Simulation summary

1. tetragonal Ni2PdGa (P4/mmm): r²SCAN spectral reflectance R(λ) at 450 nm 62 %, spectral reflectance R(λ) at 550 nm 67 %, spectral reflectance R(λ) at 633 nm 69 %, spectral reflectance R(λ) at 650 nm 69 %
2. tetragonal TbCuSb2 (P4/nmm): r²SCAN spectral reflectance R(λ) at 450 nm 47 %, spectral reflectance R(λ) at 550 nm 49 %, spectral reflectance R(λ) at 633 nm 49 %, spectral reflectance R(λ) at 650 nm 49 %
3. Mo12PtSi3 (Pmmm): r²SCAN spectral reflectance R(λ) at 450 nm 61 %, spectral reflectance R(λ) at 550 nm 62 %, spectral reflectance R(λ) at 633 nm 64 %, spectral reflectance R(λ) at 650 nm 64 %
4. tetragonal Sr4LaAg5 (P4/mmm): r²SCAN spectral reflectance R(λ) at 450 nm 46 %, spectral reflectance R(λ) at 550 nm 43 %, spectral reflectance R(λ) at 633 nm 41 %, spectral reflectance R(λ) at 650 nm 43 %
5. Ni4PtSn (P6/mmm): r²SCAN spectral reflectance R(λ) at 450 nm 59 %, spectral reflectance R(λ) at 550 nm 59 %, spectral reflectance R(λ) at 633 nm 61 %, spectral reflectance R(λ) at 650 nm 61 %
6. orthorhombic Fe5Al3 (Cmmm): r²SCAN spectral reflectance R(λ) at 450 nm 52 %, spectral reflectance R(λ) at 550 nm 52 %, spectral reflectance R(λ) at 633 nm 46 %, spectral reflectance R(λ) at 650 nm 46 %
7. tetragonal LaY2Sc2 (P4/mbm): r²SCAN spectral reflectance R(λ) at 450 nm 60 %, spectral reflectance R(λ) at 550 nm 61 %, spectral reflectance R(λ) at 633 nm 59 %, spectral reflectance R(λ) at 650 nm 59 %
8. SrMgZn2 (Pnma): r²SCAN spectral reflectance R(λ) at 450 nm 60 %, spectral reflectance R(λ) at 550 nm 70 %, spectral reflectance R(λ) at 633 nm 75 %, spectral reflectance R(λ) at 650 nm 75 %
9. Ti4Nb3Al9 (P4/mmm): r²SCAN spectral reflectance R(λ) at 450 nm 51 %, spectral reflectance R(λ) at 550 nm 53 %, spectral reflectance R(λ) at 633 nm 55 %, spectral reflectance R(λ) at 650 nm 56 %
10. tetragonal Ru2Be3 (P4/mbm): r²SCAN spectral reflectance R(λ) at 450 nm 47 %, spectral reflectance R(λ) at 550 nm 50 %, spectral reflectance R(λ) at 633 nm 55 %, spectral reflectance R(λ) at 650 nm 55 %
11. rhombohedral Sc8AsTe4Se3 (R-3m): r²SCAN spectral reflectance R(λ) at 450 nm 24 %, spectral reflectance R(λ) at 550 nm 25 %, spectral reflectance R(λ) at 633 nm 33 %, spectral reflectance R(λ) at 650 nm 35 %
12. Sr3Zn2Bi4 (C2/m): r2SCAN+rVV10 spectral reflectance R(λ) at 450 nm 50 %, spectral reflectance R(λ) at 550 nm 44 %, spectral reflectance R(λ) at 633 nm 43 %, spectral reflectance R(λ) at 650 nm 44 %
13. orthorhombic ErPdAl (Pnma): r²SCAN spectral reflectance R(λ) at 450 nm 56 %, spectral reflectance R(λ) at 550 nm 60 %, spectral reflectance R(λ) at 633 nm 59 %, spectral reflectance R(λ) at 650 nm 60 %
14. monoclinic ZrPtZn3 (P2_1/m): r²SCAN spectral reflectance R(λ) at 450 nm 47 %, spectral reflectance R(λ) at 550 nm 51 %, spectral reflectance R(λ) at 633 nm 54 %, spectral reflectance R(λ) at 650 nm 54 %
15. rhombohedral Sc2InS (R3m): r²SCAN spectral reflectance R(λ) at 450 nm 49 %, spectral reflectance R(λ) at 550 nm 52 %, spectral reflectance R(λ) at 633 nm 53 %, spectral reflectance R(λ) at 650 nm 53 %
16. Ba2AuSb3 (Fmmm): r2SCAN+rVV10 spectral reflectance R(λ) at 450 nm 45 %, spectral reflectance R(λ) at 550 nm 45 %, spectral reflectance R(λ) at 633 nm 47 %, spectral reflectance R(λ) at 650 nm 47 %
17. orthorhombic PdZn2 (Cmcm): r²SCAN spectral reflectance R(λ) at 450 nm 45 %, spectral reflectance R(λ) at 550 nm 66 %, spectral reflectance R(λ) at 633 nm 74 %, spectral reflectance R(λ) at 650 nm 75 %
18. monoclinic La4AuIn (P2_1/m): r²SCAN spectral reflectance R(λ) at 450 nm 57 %, spectral reflectance R(λ) at 550 nm 63 %, spectral reflectance R(λ) at 633 nm 64 %, spectral reflectance R(λ) at 650 nm 64 %
19. orthorhombic CaAg2In3 (Immm): r²SCAN spectral reflectance R(λ) at 450 nm 71 %, spectral reflectance R(λ) at 550 nm 75 %, spectral reflectance R(λ) at 633 nm 76 %, spectral reflectance R(λ) at 650 nm 76 %
20. Cu3ZnGe (P-1): r²SCAN spectral reflectance R(λ) at 450 nm 63 %, spectral reflectance R(λ) at 550 nm 70 %, spectral reflectance R(λ) at 633 nm 73 %, spectral reflectance R(λ) at 650 nm 73 %
21. tetragonal NbCo2B2 (I4/mmm): r²SCAN spectral reflectance R(λ) at 450 nm 47 %, spectral reflectance R(λ) at 550 nm 55 %, spectral reflectance R(λ) at 633 nm 58 %, spectral reflectance R(λ) at 650 nm 59 %
22. hexagonal Mg3Au (P6_3cm): r²SCAN spectral reflectance R(λ) at 450 nm 72 %, spectral reflectance R(λ) at 550 nm 72 %, spectral reflectance R(λ) at 633 nm 70 %, spectral reflectance R(λ) at 650 nm 70 %
23. LaMgAg4Al2 (R-3m): r²SCAN spectral reflectance R(λ) at 450 nm 46 %, spectral reflectance R(λ) at 550 nm 56 %, spectral reflectance R(λ) at 633 nm 59 %, spectral reflectance R(λ) at 650 nm 62 %
24. orthorhombic Mg6Cu2Al (Immm): r²SCAN spectral reflectance R(λ) at 450 nm 83 %, spectral reflectance R(λ) at 550 nm 85 %, spectral reflectance R(λ) at 633 nm 84 %, spectral reflectance R(λ) at 650 nm 84 %
25. La2CoGaC (P4/mmm): r²SCAN spectral reflectance R(λ) at 450 nm 51 %, spectral reflectance R(λ) at 550 nm 53 %, spectral reflectance R(λ) at 633 nm 59 %, spectral reflectance R(λ) at 650 nm 60 %
26. rhombohedral Li6Ir2Ga (R-3m): r²SCAN spectral reflectance R(λ) at 450 nm 57 %, spectral reflectance R(λ) at 550 nm 61 %, spectral reflectance R(λ) at 633 nm 61 %, spectral reflectance R(λ) at 650 nm 61 %
27. pilsenite (Bi4Te3) (R-3m): r2SCAN+rVV10 spectral reflectance R(λ) at 450 nm 75 %, spectral reflectance R(λ) at 550 nm 73 %, spectral reflectance R(λ) at 633 nm 69 %, spectral reflectance R(λ) at 650 nm 68 %
28. tetragonal Ca2AgGa2 (P4/mbm): r²SCAN spectral reflectance R(λ) at 450 nm 62 %, spectral reflectance R(λ) at 550 nm 64 %, spectral reflectance R(λ) at 633 nm 69 %, spectral reflectance R(λ) at 650 nm 69 %
29. orthorhombic Zr2AgC (Cmcm): r²SCAN spectral reflectance R(λ) at 450 nm 43 %, spectral reflectance R(λ) at 550 nm 48 %, spectral reflectance R(λ) at 633 nm 55 %, spectral reflectance R(λ) at 650 nm 55 %
30. rhombohedral BaSrZnGa (R3m): r2SCAN+rVV10 spectral reflectance R(λ) at 450 nm 43 %, spectral reflectance R(λ) at 550 nm 56 %, spectral reflectance R(λ) at 633 nm 58 %, spectral reflectance R(λ) at 650 nm 58 %
31. TaRhGa2 (P4/mmm): r²SCAN spectral reflectance R(λ) at 450 nm 47 %, spectral reflectance R(λ) at 550 nm 56 %, spectral reflectance R(λ) at 633 nm 56 %, spectral reflectance R(λ) at 650 nm 58 %
32. ScNiIrSn (F-43m): r²SCAN spectral reflectance R(λ) at 450 nm 45 %, spectral reflectance R(λ) at 550 nm 40 %, spectral reflectance R(λ) at 633 nm 43 %, spectral reflectance R(λ) at 650 nm 44 %